formula  case  theory  remark  result
free-standing (101) slab of tetragonal (P42/nmc) ZrO2 with 6 cation layers  planes indexed in a 3.6 Å × 3.6 Å × 5.2 Å cell, no surface passivation, 1 substitutional Mg (Zr site, 2nd cation layer) and 1 vacant O site per 45 Å² cell  r2SCAN+rVV10  not checked against measurements  E_sol, Mg from rock-salt MgO, monoclinic ZrO2 given off 0.366 eV per Mg; change in the vacuum level difference across the slab relative to the undoped slab (surface closer to the dopants minus surface farther away) -0.96 eV
M-phase (P21/c) HfO2 (001) film with 6 layers of metal ions and vacuum on both sides  p(2×1), clean surfaces, 1 Mg on Hf sites plus 1 O vacancy per 53 Å², dopants one cation layer below the surface  r2SCAN+rVV10  not checked against measurements  E_sol, Mg from rock-salt MgO, monoclinic HfO2 given off 1.177 eV per Mg; change in the vacuum level difference across the slab relative to the undoped slab (surface closer to the dopants minus surface farther away) 0.53 eV
a free-standing (110) film of 6 cation layers cut from rutile (P42/mnm) TiO2  2×1 cell, bare, doped with 1 Mg for Ti and 1 O vacancy per 38 Å² cell, dopants in the outermost cation layer  r2SCAN+rVV10  not checked against measurements  solution energy (taking up rock-salt MgO and giving off rutile TiO2) 1.115 eV per Mg; change in the vacuum level difference across the slab relative to the undoped slab (surface closer to the dopants minus surface farther away) -0.57 eV